We ran LDA on a 5-layer stack of MoS2 in AbA CaC BcB CaC AbA stacking (atomic planes listed from the bottom, A/B/C for anions and a/b/c for cations) (remark: not checked against measurements) and found that its VBM relative to the vacuum level above is -5.510 eV and its CBM vs. vacuum (top surface) is -4.704 eV.